DFT results

- InGaZnO₄ quenched into the amorphous state at 3 K ps⁻¹, O atom (bonded to 1 Ga and 3 Zn; 3.26 Å from the defect) at an O vacancy holding one H (charge -1; as H on metal; the missing O was bonded to 2 In and 1 Zn; nearest metals Zn at 1.4 Å, Ga at 1.5 Å, In at 2.4 Å, Zn at 2.9 Å and Zn at 3.5 Å): r2SCAN (remark: not checked against measurements; a learned potential made the glass; metals trap two of the electrons, and in HSE06 such forms are almost never as stable as charge +1; without the cell's charged background, about 0.2 eV higher per unit of positive charge; with the core hole its sign may differ) O 1s binding energy shift without final-state effects, relative to the O average in the defect-free film 0.03 eV, initial-state ΔBE(O 1s) vs. the same atom without the defect -0.17 eV